When monoclinic C6H16Cl4CoN2 [No. 15] is calculated with r2SCAN+rVV10, the nitrogen electric field gradient (Vzz) is -1.89 ×10²¹ V/m², the EFG asymmetry parameter η at the N site is 0.96, the N quadrupolar coupling constant CQ (absolute value) is 0.935 MHz, the highest N NQR frequency is 0.927 MHz, the cobalt electric field gradient (Vzz) is -1.93 ×10²¹ V/m² and the EFG asymmetry parameter η at the Co site is 0.29. When Sr3Pd3Al8 [Immm] is calculated with r²SCAN, the 400–700 nm absorption cross section per volume of a sphere in water in the small-particle limit is 17 μm²/μm³ and the 700–1350 nm absorption cross section per volume of a sphere in water in the small-particle limit is 4.9 μm²/μm³. When trigonal lithium barium plutonium bromide LiBaPuBr6 [No. 163] is calculated with r2SCAN+U, the convex hull distance ΔE_hull is 33 meV atom⁻¹ and the mass per unit volume is 4.50 g/cc. We ran r²SCAN on orthorhombic SrCoNi intermetallic [No. 74] and found that its average net Bader charge per Sr atom is 1.17 e, its average net Bader charge per Co atom is -0.45 e and its average net Bader charge per Ni atom is -0.72 e.